Calculated properties

compound  symmetry  theory  result
orthorhombic Nb₃InC  Cmcm  r2SCAN meta-GGA  11 component of the elastic stiffness tensor in Voigt notation 235 GPa; 12 component of the elastic stiffness tensor in Voigt notation 103 GPa; 13 component of the elastic stiffness tensor in Voigt notation 178 GPa; 22 component of the elastic stiffness tensor in Voigt notation 197 GPa; 23 component of the elastic stiffness tensor in Voigt notation 140 GPa; 33 component of the elastic stiffness tensor in Voigt notation 242 GPa
monoclinic NiCu₂Sn₄  C2/m  r2SCAN meta-GGA  46 component of the elastic stiffness tensor in Voigt notation 9.2 GPa
cubic Ni₂VGa  Fm-3m  r2SCAN meta-GGA  11 component of the elastic stiffness tensor in Voigt notation 217 GPa; 12 component of the elastic stiffness tensor in Voigt notation 201 GPa; 44 component of the elastic stiffness tensor in Voigt notation 122 GPa
Ba2Sc2O5  P4/mmm  r2SCAN meta-GGA  11 component of the elastic stiffness tensor in Voigt notation 177 GPa; 12 component of the elastic stiffness tensor in Voigt notation 140 GPa; 13 component of the elastic stiffness tensor in Voigt notation 66.8 GPa; 33 component of the elastic stiffness tensor in Voigt notation 166 GPa; 44 component of the elastic stiffness tensor in Voigt notation 54.3 GPa; 66 component of the elastic stiffness tensor in Voigt notation 98.8 GPa
monoclinic MnNbSe₄  P2/m  r2SCAN+rVV10  46 component of the elastic stiffness tensor in Voigt notation 4.7 GPa
monoclinic Bi₂MgMnO₆  P2₁/c  r2SCAN+U  46 component of the elastic stiffness tensor in Voigt notation -0.8 GPa
monoclinic ordered Sr₀.₅Ca₀.₅N  C2/m  r2SCAN meta-GGA  44 component of the elastic stiffness tensor in Voigt notation 37.0 GPa; 55 component of the elastic stiffness tensor in Voigt notation 34.0 GPa; 66 component of the elastic stiffness tensor in Voigt notation 29.9 GPa; 15 component of the elastic stiffness tensor in Voigt notation 11.1 GPa; 25 component of the elastic stiffness tensor in Voigt notation -2.7 GPa; 35 component of the elastic stiffness tensor in Voigt notation 14.5 GPa
hexagonal LaPdAu₄  P-6m2  r2SCAN meta-GGA  11 component of the elastic stiffness tensor in Voigt notation 180 GPa; 12 component of the elastic stiffness tensor in Voigt notation 106 GPa; 13 component of the elastic stiffness tensor in Voigt notation 92.3 GPa; 33 component of the elastic stiffness tensor in Voigt notation 200 GPa; 44 component of the elastic stiffness tensor in Voigt notation 22.9 GPa
rhombohedral potassium lutetium sulfide  R-3m  r2SCAN meta-GGA  11 component of the elastic stiffness tensor in Voigt notation 105 GPa; 12 component of the elastic stiffness tensor in Voigt notation 26.1 GPa; 13 component of the elastic stiffness tensor in Voigt notation 26.0 GPa; 33 component of the elastic stiffness tensor in Voigt notation 85.7 GPa; 44 component of the elastic stiffness tensor in Voigt notation 31.3 GPa; 14 component of the elastic stiffness tensor in Voigt notation 10.3 GPa
Hf4C2BiSb  P-6m2  r2SCAN meta-GGA  11 component of the elastic stiffness tensor in Voigt notation 207 GPa; 12 component of the elastic stiffness tensor in Voigt notation 126 GPa; 13 component of the elastic stiffness tensor in Voigt notation 95.5 GPa; 33 component of the elastic stiffness tensor in Voigt notation 249 GPa; 44 component of the elastic stiffness tensor in Voigt notation 94.3 GPa
tetragonal Ti₂Si₂AsSe  P4mm  r2SCAN meta-GGA  11 component of the elastic stiffness tensor in Voigt notation 249 GPa; 12 component of the elastic stiffness tensor in Voigt notation 93.9 GPa; 13 component of the elastic stiffness tensor in Voigt notation 59.7 GPa; 33 component of the elastic stiffness tensor in Voigt notation 214 GPa; 44 component of the elastic stiffness tensor in Voigt notation 73.0 GPa; 66 component of the elastic stiffness tensor in Voigt notation 123 GPa
tetragonal BiSc₈S₄  I4/m  r2SCAN meta-GGA  16 component of the elastic stiffness tensor in Voigt notation 15.7 GPa
orthorhombic copper silver sulfide  Cmcm  r2SCAN meta-GGA  11 component of the elastic stiffness tensor in Voigt notation 120 GPa; 12 component of the elastic stiffness tensor in Voigt notation 68.9 GPa; 13 component of the elastic stiffness tensor in Voigt notation 29.3 GPa; 22 component of the elastic stiffness tensor in Voigt notation 103 GPa; 23 component of the elastic stiffness tensor in Voigt notation 22.1 GPa; 33 component of the elastic stiffness tensor in Voigt notation 53.8 GPa
orthorhombic Ni₃Sb  Pmmn  r2SCAN meta-GGA  44 component of the elastic stiffness tensor in Voigt notation 70.4 GPa; 55 component of the elastic stiffness tensor in Voigt notation 37.5 GPa; 66 component of the elastic stiffness tensor in Voigt notation 67.1 GPa
monoclinic CuBSeS  Cc  r2SCAN meta-GGA  46 component of the elastic stiffness tensor in Voigt notation -1.6 GPa
tetragonal Y₄ZrIn₅  P4/mmm  r2SCAN meta-GGA  11 component of the elastic stiffness tensor in Voigt notation 80.1 GPa; 12 component of the elastic stiffness tensor in Voigt notation 62.6 GPa; 13 component of the elastic stiffness tensor in Voigt notation 56.7 GPa; 33 component of the elastic stiffness tensor in Voigt notation 101 GPa; 44 component of the elastic stiffness tensor in Voigt notation 56.5 GPa; 66 component of the elastic stiffness tensor in Voigt notation 39.6 GPa